Crystal; Space group; Functional; Energy of mixing from In3AlN2As2 and In3AlN2P2 in the Pm structure [meV/atom]
monoclinic In6Al2N4AsP3; Cm, no. 8; r2SCAN; -0.688